amorphous In-Ga-O with In:Ga = 1:2, Ga atom (bonded to 4 O; 3.74 Å from the defect) at interstitial H (charge -1; as a hydroxyl; nearest metals Ga at 2.4 Å, In at 2.8 Å, Ga at 2.9 Å, Ga at 3.1 Å and Ga at 3.4 Å); r²SCAN (remark: not checked against measurements; a learned potential made the glass; metals trap two of the electrons, and in HSE06 such forms are almost never as stable as charge +1; without the cell's charged background, about 0.2 eV higher per unit of positive charge; with the core hole its sign may differ); initial-state Ga 1s core-level shift (CLS) from the mean Ga binding energy in the defect-free film -0.13 eV; defect-induced initial-state shift in the Ga 1s binding energy of the same atom 0.13 eV
amorphous Ga-Zn-O with Ga:Zn = 5:1, Ga atom (bonded to 4 O; 3.05 Å from the defect) at an O vacancy with two H 2.7 and 4.2 Å away (charge +2; as one H on metal and a hydroxyl; the missing O was bonded to 3 Ga; the metals nearest to the vacant site are Ga at 2.0 Å, Ga at 2.1 Å, Ga at 2.4 Å, Ga at 2.8 Å and Ga at 3.4 Å); r²SCAN (remark: not checked against measurements; a learned potential made the glass; without the cell's charged background, about 0.2 eV higher per unit of positive charge; with the core hole its sign may differ); initial-state Ga 1s core-level shift (CLS) from the mean Ga binding energy in the defect-free film 0.31 eV; defect-induced initial-state shift in the Ga 1s binding energy of the same atom -0.06 eV
amorphous oxide with a metal composition of In:Ga:Zn = 3:2:1, Ga atom (bonded to 4 O; 2.57 Å from the defect) at interstitial H (charge -1; as a hydroxyl; nearest metals In at 2.4 Å, Zn at 2.4 Å, In at 2.5 Å, Ga at 2.6 Å and In at 3.1 Å); r²SCAN (remark: not checked against measurements; a learned potential made the glass; metals trap two of the electrons, and in HSE06 such forms are almost never as stable as charge +1; without the cell's charged background, about 0.2 eV higher per unit of positive charge; with the core hole its sign may differ); initial-state Ga 1s core-level shift (CLS) from the mean Ga binding energy in the defect-free film 0.17 eV; defect-induced initial-state shift in the Ga 1s binding energy of the same atom 0.22 eV
amorphous In-Ga-Zn oxide (In:Ga:Zn = 1:4:1), Ga atom (bonded to 4 O; 3.53 Å from the defect) at interstitial H (charge +1; as a hydroxyl; nearest metals Ga at 2.4 Å, In at 2.8 Å, Ga at 2.8 Å, Ga at 3.0 Å and In at 3.1 Å); r²SCAN (remark: not checked against measurements; a learned potential made the glass; without the cell's charged background, about 0.2 eV higher per unit of positive charge; with the core hole its sign may differ); initial-state Ga 1s core-level shift (CLS) from the mean Ga binding energy in the defect-free film 0.35 eV; defect-induced initial-state shift in the Ga 1s binding energy of the same atom 0.10 eV
amorphous Ga2O3, Ga atom (bonded to 5 O; to 4 O without the defect; 3.55 Å from the defect) at an O vacancy with one H 2.9 Å away (charge -1; as H on metal; the missing O was bonded to 3 Ga; the metals nearest to the vacant site are Ga at 1.3 Å, Ga at 1.6 Å, Ga at 2.6 Å, Ga at 3.5 Å and Ga at 3.5 Å); r²SCAN (remark: not checked against measurements; a learned potential made the glass; metals trap two of the electrons; without the cell's charged background, about 0.2 eV higher per unit of positive charge; with the core hole its sign may differ); initial-state Ga 1s core-level shift (CLS) from the mean Ga binding energy in the defect-free film -0.10 eV; defect-induced initial-state shift in the Ga 1s binding energy of the same atom -0.62 eV
amorphous In-Ga oxide (In:Ga = 1:5), Ga atom (neighbours O at 1.86, 1.86 and 1.87 Å; H at 1.55 Å; nearest metal Ga at 3.23 Å; 1.55 Å from the defect) at an O vacancy holding one H (charge +1; as H on metal; the missing O was bonded to 1 In and 2 Ga; nearest metals Ga at 1.7 Å, In at 2.2 Å, Ga at 2.8 Å, Ga at 3.0 Å and Ga at 3.3 Å); r²SCAN (remark: not checked against measurements; a learned potential made the glass; includes a lasting rearrangement of the glass; without the cell's charged background, about 0.2 eV higher per unit of positive charge; with the core hole its sign may differ); initial-state Ga 1s core-level shift (CLS) from the mean Ga binding energy in the defect-free film -0.35 eV; defect-induced initial-state shift in the Ga 1s binding energy of the same atom -0.12 eV
amorphous Ga-Zn-O with Ga:Zn = 1:1, Ga atom (bonded to 4 O; 3.21 Å from the defect) at an O vacancy holding two H (charge +2; as one H on metal and a hydroxyl; the missing O was bonded to 2 Ga and 1 Zn; nearest metals Ga at 1.8 Å, Zn at 2.2 Å, Ga at 2.9 Å, Zn at 3.1 Å and Ga at 3.2 Å); r²SCAN (remark: not checked against measurements; a learned potential made the glass; without the cell's charged background, about 0.2 eV higher per unit of positive charge; with the core hole its sign may differ); initial-state Ga 1s core-level shift (CLS) from the mean Ga binding energy in the defect-free film 0.03 eV; defect-induced initial-state shift in the Ga 1s binding energy of the same atom 0.04 eV
amorphous In-Ga-Zn oxide (In:Ga:Zn = 1:2:1), Ga atom (bonded to 4 O; 2.37 Å from the defect) at interstitial H (charge -1; as a hydroxyl; nearest metals Ga at 2.4 Å, Zn at 2.6 Å, In at 3.0 Å, Ga at 3.1 Å and Ga at 3.5 Å); r²SCAN (remark: not checked against measurements; a learned potential made the glass; it may ionize in a larger cell; metals trap two of the electrons, and in HSE06 such forms are almost never as stable as charge +1; without the cell's charged background, about 0.2 eV higher per unit of positive charge; with the core hole its sign may differ); initial-state Ga 1s core-level shift (CLS) from the mean Ga binding energy in the defect-free film 0.32 eV; defect-induced initial-state shift in the Ga 1s binding energy of the same atom 0.44 eV